Calculated properties

r2SCAN+rVV10 predicts that C₆H₆NO₆PZn in P2₁/m has a calculated layer band gap of 2.76 eV and a calculated layer least direct gap of 2.88 eV.
HSE06 gives C8H7CoNO5 in P-1 a calculated layer band gap of 3.90 eV.
HSE06 predicts that V3WSe8 in Cm has a calculated layer band gap of 0.84 eV.
r2SCAN+rVV10 predicts that TlSbO₃ in P6₃22 has a calculated layer band gap of 3.47 eV, a calculated layer least direct gap of 3.74 eV and a calculated layer band gap with spin-orbit coupling of 3.41 eV.
HSE06 gives BiSeBr in P6₃mc a calculated layer band gap of 2.25 eV.
HSE06 predicts that Co₃Ta₄Se₁₂ in P1̄ has a calculated layer band gap of 0.52 eV.
HSE06 gives Pd₂S₃ in Pmmn a calculated layer band gap of 1.41 eV.
r2SCAN+rVV10 predicts that Na2B2O4(OH)4·6H2O in P-1 has a calculated layer band gap of 4.80 eV.